Computed values

Lu2NiIn2Sn4 [Cmmm] / r²SCAN / formation energy: -0.39 eV atom⁻¹
NaTaO2 [P63/mmc] / r²SCAN / computed Eg: 1.83 eV
Fe11Co2Rh3 [Pm-3m] / r²SCAN / net magnetization: 2.36 μB per atom
KFeSe2 [Cmc21] / r²SCAN / computed Eg: 1.12 eV
GaCl2F [C2/m] / r2SCAN+rVV10 / formation energy: -1.85 eV atom⁻¹
Na2CdOF2 [I4/mmm], (001) surface / r2SCAN+rVV10 / surface energy: 0.44 J m-2
La2AlSe5 [P1] / r2SCAN+rVV10 / formation energy: -1.79 eV atom⁻¹
VMoP2 [P-6m2] / r²SCAN / V/N: 13.8 Å³ per atom
ordered Cs0.75Li0.25Ge [Pnma] / r²SCAN / ρ_calc: 4.10 g/cm³ / energy above the lowest-energy combination of other phases: -22 meV atom⁻¹ / cohesive energy per atom: 2.73 eV atom⁻¹
VMn3Al2C2 [P63/mmc] / r²SCAN / modulus of rigidity: 113 GPa / E: 270 GPa
ScInHfS5 [P63mc] / r2SCAN+rVV10 / ρ_calc: 4.47 g/cm³ / energy above the lowest-energy combination of other phases: 103 meV atom⁻¹ / cohesive energy per atom: 5.12 eV atom⁻¹
Zn2V4O9 [P-1] / classical Monte Carlo in a field (on HSE06's couplings and r2SCAN+U's moments) / peak magnitude of ΔSM per unit volume for μ₀ΔH = 5 T: 42 mJ/(cm³ K) / ΔS_max magnitude (0–5 T): 7.9 J/(kg K)
ordered CaMg0.5Zn0.5AsCl [P3m1], ion: Cl, by: vacancy, directions: 1 / a learned potential (on structures that it relaxed and DFT didn't) / activation energy for chlorine migration by the vacancy mechanism along the most favourable path, from a machine-learned interatomic potential: 0.81 eV
Zr2GeO6 [P42/nmc] / r²SCAN / net magnetization: 0.00 μB per atom
Y2FeMoO6 [P21/c] / HSE06 / formation energy: -2.73 eV atom⁻¹
BNH3F3 [Cm] / r2SCAN+rVV10 / net magnetization: 0.00 μB per atom
Cu5InSe4 [Pmc21] / r2SCAN+rVV10 / net magnetization: 0.00 μB per atom
RbPO3 [R3m] / r²SCAN / net magnetization: 0.00 μB per atom
aluminium monoxycarbide (Al2CO) [Pna21], (110) surface / r²SCAN (remark: may be polar) / surface energy: 1.94 J m-2
ScW2N5 [P-3] / r²SCAN / formation energy: -0.81 eV atom⁻¹
LiAlMo4O8 [F-43m] / r2SCAN+U / V/N: 11.5 Å³ per atom
Sr4Ca4Ti3Ge5O24 [P1] / r²SCAN / formation energy: -2.84 eV atom⁻¹
BaFe4As4 [P4/mmm] / PBEsol / modulus of rigidity: 37 GPa / E: 97 GPa
Ba2SmMgN3 [P21/m] / r2SCAN+rVV10 / V/N: 21.6 Å³ per atom